First-principles data

YInGa4Al2N8 (space group Pm) by revPBE (remark: doubtful: it includes the strain energy of another functional's geometry) -> ΔHf -0.46 eV per atom
ordered Sn0.25Si0.5Ge0.25 (space group P3m1) by PBEsol (remark: doubtful: it includes the strain energy of another functional's geometry) -> energy of mixing ΔE_mix (reference states: SnGe3 and SnSi3, both in space group P3m1) 17.02 meV per atom
zinc-blende mercury telluride, (110) slab, film thickness 11.5 Å by HSE06 -> electron affinity χ 4.23 eV; vs measured: HgTe (F-43m): electron affinity 5.5 eV
Si3CGe2 (space group I-4m2), neutral carbon-site vacancy (V_C), 30-atom simulation cell by PBE -> average DOS within approximately ±0.4 eV of the Fermi level 0.198 states/eV per atom